Calculated properties

rev-vdW-DF2 run on the reaction SiH3N(CH3)2* → SiH2N(CH3)2* + H* on Si-terminated C54-TiSi2(111) precovered with 13.2 F per nm², 1.36 nm² cell (remark: the layer has a lower arrangement that the search missed; the barrier may be too high, as the path starts above the reactants' lowest state; the surface itself rearranges; counts from the reactant's rearranged layer; the top may be too high, as its layer is in a higher form than the reactant's; the search may have missed a lower arrangement of the layer; may include a further rebuilding of the surface; the layer is metastable) finished: Si-H bond length in the transition state (breaking bond) = 1.92 Å, imaginary frequency of the transition state (magnitude, rigid slab) = 454 cm-1, net QTAIM charge on the adsorbate in the transition state = -0.02 e, ZPE(TS) − ZPE(reactant state) = -0.11 eV
rev-vdW-DF2 run on the reaction SiH3CH3* → SiH2CH3* + H* on Ru/Si-terminated CsCl-type RuSi(110) precovered with 8.2 CH3 per nm², 0.97 nm² cell (remark: the surface itself rearranges; the layer rearranges into a higher form than its reference, and a lower one may exist) finished: Si-H bond length in the transition state (breaking bond) = 2.29 Å, imaginary frequency of the transition state (magnitude, rigid slab) = 437 cm-1, net QTAIM charge on the adsorbate in the transition state = 0.01 e, ZPE(TS) − ZPE(reactant state) = -0.06 eV
rev-vdW-DF2 run on SiH₂F₂(ads) → SiHF₂(ads) + H(ads) on Ti₅Si₃(0001) with mixed Si/Ti termination (remark: the program warned about an electronic state) finished: Si-H bond length in the transition state (breaking bond) = 2.73 Å, imaginary frequency of the transition state (magnitude, rigid slab) = 383 cm-1, net QTAIM charge on the adsorbate in the transition state = -1.36 e, ZPE(TS) − ZPE(reactant state) = -0.08 eV
rev-vdW-DF2 run on elementary step SiH₃N(CH₃)₂* → SiH₂N(CH₃)₂* + H* on the Cl-precovered (6.3 per nm²) Si-terminated PtSi(011) surface, axes b < a < c, simulation cell of 1.58 nm² in the surface plane finished: Si-H bond length in the transition state (breaking bond) = 2.17 Å, imaginary frequency of the transition state (magnitude, rigid slab) = 259 cm-1, net QTAIM charge on the adsorbate in the transition state = 0.39 e, ZPE(TS) − ZPE(reactant state) = 0.01 eV